Task: estimate the HSE result for ZrHfZn [I4mm] (keeping the ZrTiZn lattice).
Answer: density of electronic states g(E) within roughly 0.2 eV on either side of the Fermi level 0.584 states/eV per atom and avg. Fermi velocity v$_F$ 4.639 10⁵ m/s